## TiTaW6Hg (space group P4/nmm, no. 129)
r2SCAN results
density: 16.97 g/cm³
energy above competing phases: 42 meV/atom
cohesive energy: 6.81 eV/atom
states at Fermi level: 0.52 per eV per atom